Simulation summary

- cubic In₃S₄ (indium sulfide) in Fd-3m, cell and coordinates from the r²SCAN meta-GGA: r2SCAN+SOC ρ₀λ figure of merit in the constant-mean-free-path approximation 23.8 ×10⁻¹⁶ Ω m²
- orthorhombic La₅Ni₆In₁₁ intermetallic in Cmmm, r²SCAN geometry, c < a < b setting: HSE06 a-axis ρ₀λ figure of merit in the constant-mean-free-path approximation 82.9 ×10⁻¹⁶ Ω m², ρ₀λ product along b (constant mean free path approximation) 97.9 ×10⁻¹⁶ Ω m², ρ₀λ product along c (constant mean free path approximation) 23.2 ×10⁻¹⁶ Ω m², resistivity times electron mean free path (same λ for all states, from the directional mean of the conductivity) 45.9 ×10⁻¹⁶ Ω m²
- hexagonal Zr₅RuSb₃ (zirconium ruthenium antimonide) in P6₃/mcm, cell and coordinates from the r²SCAN meta-GGA: HSE06 a-axis ρ₀λ figure of merit in the constant-mean-free-path approximation 27.1 ×10⁻¹⁶ Ω m², ρ₀λ product along c (constant mean free path approximation) 15.2 ×10⁻¹⁶ Ω m², resistivity times electron mean free path (same λ for all states, from the directional mean of the conductivity) 21.5 ×10⁻¹⁶ Ω m²
- hexagonal Pt₉Cu₃B₅ (platinum copper boride) in P-62m, cell and coordinates from the r²SCAN meta-GGA: r²SCAN a-axis ρ₀λ figure of merit in the constant-mean-free-path approximation 59.6 ×10⁻¹⁶ Ω m², ρ₀λ product along c (constant mean free path approximation) 11.5 ×10⁻¹⁶ Ω m², resistivity times electron mean free path (same λ for all states, from the directional mean of the conductivity) 24.9 ×10⁻¹⁶ Ω m²
- tetragonal tetraberyllium boride in P4/nmm, cell and coordinates from the r²SCAN meta-GGA: LAK a-axis ρ₀λ figure of merit in the constant-mean-free-path approximation 11.5 ×10⁻¹⁶ Ω m², ρ₀λ product along c (constant mean free path approximation) 26.2 ×10⁻¹⁶ Ω m², resistivity times electron mean free path (same λ for all states, from the directional mean of the conductivity) 14.1 ×10⁻¹⁶ Ω m²
- Lu5Pb3 in P63/mcm, r2SCAN structure: LAK a-axis ρ₀λ figure of merit in the constant-mean-free-path approximation 48.7 ×10⁻¹⁶ Ω m², ρ₀λ product along c (constant mean free path approximation) 31.0 ×10⁻¹⁶ Ω m², resistivity times electron mean free path (same λ for all states, from the directional mean of the conductivity) 40.9 ×10⁻¹⁶ Ω m²
- Ti₂CdC MAX phase, cell and coordinates from the r²SCAN meta-GGA: r2SCAN+SOC a-axis ρ₀λ figure of merit in the constant-mean-free-path approximation 10.4 ×10⁻¹⁶ Ω m², ρ₀λ product along c (constant mean free path approximation) 59.2 ×10⁻¹⁶ Ω m², resistivity times electron mean free path (same λ for all states, from the directional mean of the conductivity) 14.3 ×10⁻¹⁶ Ω m²
- D019 Mg₀.₂₅Cd₀.₇₅ in P6₃/mmc, cell and coordinates from the r²SCAN meta-GGA: PBEsol a-axis ρ₀λ figure of merit in the constant-mean-free-path approximation 12.0 ×10⁻¹⁶ Ω m², ρ₀λ product along c (constant mean free path approximation) 11.2 ×10⁻¹⁶ Ω m², resistivity times electron mean free path (same λ for all states, from the directional mean of the conductivity) 11.7 ×10⁻¹⁶ Ω m²
- SrNb4O6 in P4/mmm, r2SCAN structure: PBEsol a-axis ρ₀λ figure of merit in the constant-mean-free-path approximation 16.7 ×10⁻¹⁶ Ω m², ρ₀λ product along c (constant mean free path approximation) 375 ×10⁻¹⁶ Ω m², resistivity times electron mean free path (same λ for all states, from the directional mean of the conductivity) 24.6 ×10⁻¹⁶ Ω m²
- orthorhombic molybdenum digermanide in Pnma, r2SCAN-relaxed structure, b < a < c: r2SCAN+SOC a-axis ρ₀λ figure of merit in the constant-mean-free-path approximation 112 ×10⁻¹⁶ Ω m², ρ₀λ product along b (constant mean free path approximation) 92.5 ×10⁻¹⁶ Ω m², ρ₀λ product along c (constant mean free path approximation) 104 ×10⁻¹⁶ Ω m², resistivity times electron mean free path (same λ for all states, from the directional mean of the conductivity) 102 ×10⁻¹⁶ Ω m²
- cubic AgAuZn₂ intermetallic in Fm-3m, cell and coordinates from the r²SCAN meta-GGA: LAK ρ₀λ figure of merit in the constant-mean-free-path approximation 8.61 ×10⁻¹⁶ Ω m²
- orthorhombic Sc₅Re₂C₇ (scandium rhenium carbide) in Cmmm, r²SCAN geometry, c < a < b setting: PBEsol a-axis ρ₀λ figure of merit in the constant-mean-free-path approximation 17.6 ×10⁻¹⁶ Ω m², ρ₀λ product along b (constant mean free path approximation) 139 ×10⁻¹⁶ Ω m², ρ₀λ product along c (constant mean free path approximation) 24.9 ×10⁻¹⁶ Ω m², resistivity times electron mean free path (same λ for all states, from the directional mean of the conductivity) 28.8 ×10⁻¹⁶ Ω m²